Calculated properties

DyNiGe (Pnma) by DFT (r2SCAN) -> V/N 17 Å³ per atom
tetragonal Ti4AgAl5 (P4/mmm, No. 123) by DFT (r2SCAN) -> nearest-neighbour Ti–Al distance 2.79 Å, distance between nearest silver atoms 2.84 Å, distance between nearest aluminum atoms 2.84 Å
tetragonal Rh3PtZn4 (P4/mmm, No. 123) by DFT (r2SCAN) -> reflectance at a wavelength of 450 nm 52 %, reflectance at a wavelength of 550 nm 54 %, reflectance at a wavelength of 633 nm 53 %, reflectance at a wavelength of 650 nm 53 %
triclinic Cu2Mn3Ti(PO4)6 (P1, No. 1) by r²SCAN+U -> bulk modulus B 99 GPa
hexagonal Zr3Al3Si2 (P-62m, No. 189) by DFT (r2SCAN) -> (ρλ)_max (worst transport axis) 72.7 ×10⁻¹⁶ Ω m²
monoclinic Ca4Ru2O9 (P21/c, No. 14) by DFT (r2SCAN) -> highest spin moment in any atom-centred sphere 1.45 μ_B, energy change from the most favourable altermagnetic order to the most favourable competing order -2.4 meV per magnetic atom
monoclinic Li4GdOsO6 (C2, No. 5) by hybrid DFT (HSE06) -> calculated VBM–CBM gap 2.8 eV
orthorhombic ZnMnSnSe4 (Imma, No. 74) by DFT (r2SCAN) -> fractional change in magnetic moment per fractional change in volume 0.17, hydrostatic bulk modulus 62.3 GPa
orthorhombic Sc2IrPtIn4 (Amm2, No. 38), 193Ir Mössbauer effect by DFT (r2SCAN) -> Ir isomer shift relative to Ir metal 0.35 mm/s
tetragonal NiPd4AlAs (P4/mmm, No. 123) by DFT (r2SCAN) -> bare Drude plasma energy 3.12 eV, lowest bare plasma energy over all polarisations 2.94 eV, ħω of the lowest plasmon 15.95 eV, Q_LSP (−ε′/ε″) at 633 nm 0.52, total solar absorptance of an opaque surface 35 %, T_vis of a 10 nm film 23 %
NiIrZnGa (F-43m) by DFT (r2SCAN) -> formation energy from the elements -0.4 eV/atom
monoclinic C5H5BClNO2 (P21/c, No. 14) by r²SCAN+rVV10 shifted to the HSE06 gap -> n∞ 1.75, ion-clamped dielectric constant 3.05, RI at 589 nm 1.79, long-wavelength Δn 0.321, birefringence at a wavelength of 589 nm 0.359, Abbe number 25
cubic Cs3BiO3 (P213, No. 198) by r²SCAN+rVV10 -> mean atoms-in-molecules (AIM) charge on Cs 0.81 e, mean atoms-in-molecules (AIM) charge on Bi 1.46 e, mean atoms-in-molecules (AIM) charge on O -1.29 e
monoclinic NbTe3 (P21/m, No. 11) by r²SCAN+rVV10 -> reflectance at a wavelength of 450 nm 47 %, reflectance at a wavelength of 550 nm 41 %, reflectance at a wavelength of 633 nm 41 %, reflectance at a wavelength of 650 nm 41 %
triclinic Y5GaS9 (P-1, No. 2) by r²SCAN+rVV10 -> CBM effective mass 0.70 m0
triclinic CsKSiOSe2 (P-1, No. 2) by r²SCAN+rVV10 shifted to the HSE06 gap -> energy at which direct absorption first reaches 1 per micrometre 4.11 eV, calculated onset energy in excess of the band gap Eg 0.43 eV, energy at which direct absorption first reaches 10 per micrometre 4.69 eV, coefficient of direct absorption for 589 nm light 0.00 per μm, maximum theoretical PV efficiency for a 0.5-micrometer-thick absorber (direct absorption only) 0.0 %